- Cu2Ac2O5 [Pbam]: r²SCAN theoretical density 9.20 g cm⁻³, ΔE vs. competing phases -16 meV atom⁻¹, E_coh 5.60 eV per atom